Computed values

GGA-PBEsol run on LaBiAl2O6 (No. 146), (0001) plane strained biaxially by +3%, remaining dimensions unchanged (remark: without LO-TO splitting) finished: highest optical phonon frequency at Γ = 671 cm-1